First-principles data

Task: estimate the PBE0-D3(BJ)//ωB97X-D3(BJ) result for gaseous ReH4 (name: rhenium tetrahydride).
Answer: electronic energy of the quartet relative to the doublet 0.10 eV

Q: What does DFT-PBEsol give for a single Pt adatom on Pt(111) under 3% of biaxial compression (remark: the same calculation in r2SCAN+rVV10 missed its lab check on metal adatoms)?
A: The adsorption energy from the free atom (negative if bound) is -4.797 eV.

Q: What does B3LYP-D4/C-PCM give for aqueous-phase rupture of the Si–O linkage by the HF2⁻ ion in a silylated oxide or low-permittivity film modeled as the cluster SiF3-OSi(CH3)3 (3 additional explicit H₂O, etchant at 1 mol L⁻¹, associative reaction path) (remark: this method missed its lab check; rough, as its top isn't a saddle)?
A: The Gibbs energy rise at 25 °C (between the two points that set ωB97M-V's barrier) is 33.1 kJ/mol.

Q: What does DFT-r2SCAN give for Si diffusing by the vacancy mechanism in N1 Ta1 in P-6m2 (substituting for Ta, as a complex with a vacant Ta site) (remark: a structure wasn't relaxed in its final electronic state)?
A: The Bader charge of Si (in the lowest state) is 2.43 e, the magnetic moment of Si (in the lowest state) is 0.01 μB, the relaxation volume (in the lowest state) is -4.8 Å³ and the shortest Si-N distance (in the lowest state) is 1.77 Å.

Q: What does RPBE on r2SCAN geometries give for the (111) CTB centred on a cation layer in C1 Zr1 in Fm-3m (remark: not checked against measurements)?
A: The fault energy is 694 mJ/m².

Task: estimate the DFT-r2SCAN result for an isolated 0.94 nm thick (110) slab of Ta in Im-3m (4 monolayers, 300 K, transport along [001]) (remark: not checked against measurements).
Answer: ballistic conductance per width 18.2 G₀/nm, ballistic conductance per cross-sectional area 1.51 ×10¹⁵ S/m², ratio to the bulk's ballistic conductance per area 0.858 and ratio to the bulk's conductivity (at the same constant relaxation time) 0.807

Task: estimate the r2SCAN+rVV10 result for an inhibitor layer of butanethiol (bound by BuSH + NH2* → C4H9S* + NH3) on (101) face of α-cristobalite (SiO2) bearing 4.9 NH2 groups per square nanometer (surface cell area 1.63 nm², 0.6 molecules nm⁻²) (remark: the slab has a lower form; this layer may not form).
Answer: fraction of the surface covered by the molecules' van der Waals spheres 0.21, diameter of the widest opening 10.5 Å and mean height of the molecules' top atoms above the surface 3.0 Å

Task: estimate the LAK on r2SCAN geometries result for a Zn atom (bonded to 4 O at 1.88 to 2.10 Å) in amorphous InGaZnO4 cooled from the melt at 3 K/ps (sample 4, generated by quenching, no defect introduced) (remark: such values missed their lab check; a learned potential made the glass).
Answer: quadrupole coupling C_Q of ⁶⁷Zn 35.5 MHz

Task: estimate the r2SCAN on HSE06 geometries result for interstitial C in monoclinic HfO2 in P21/c (charge +3, spin 1/2, about C1 symmetry, nucleus: Hf with 7 O at 2.03 to 2.23 Å and 1 C at 2.62 Å, 2.62 Å from the atom with the most spin) (remark: this charge is never the stable one).
Answer: net spin on the atom (in its Voronoi cell) 0.007 electrons

Q: What does transition-state theory on PBEsol with r2SCAN+rVV10's prefactor give for a single Ru adatom on Ru(0001) at −1.5% biaxial strain (remark: not checked against measurements; functionals disagree on its spin)?
A: The rate per path of hopping in the easiest direction (25 °C) is 4500 s⁻¹, the rate per path of hopping in the easiest direction (100 °C) is 260000 s⁻¹, the rate per path of hopping in the easiest direction (250 °C) is 2.7e+07 s⁻¹ and the rate per path of hopping in the easiest direction (400 °C) is 3.5e+08 s⁻¹.

Q: What does DFT (LDA) give for boron- and yttrium-codoped wurtzite AlN, with 12.5% and 12.5% of cation sites occupied, respectively (fully relaxed Al36B6Y6N48 supercell, one special quasi-random structure)?
A: The static permittivity perpendicular to c (at fixed strain) is 10.30 and the static permittivity along c (at fixed strain) is 11.88.

Q: What does DFT-r2SCAN give for wurtzite AlN with In on 41.7% of the cation sites (stress-free, one quasi-random Al28In20N48 cell, uniform polarization reversal through the layered hexagonal structure) (remark: not checked against measurements)?
A: The switching barrier is 356.2 meV per formula unit, the energy of the reversed state relative to the start, with the dopants left in place is -1.3 meV per formula unit and the spontaneous polarization (half the charge switched along c) is 123.0 μC/cm².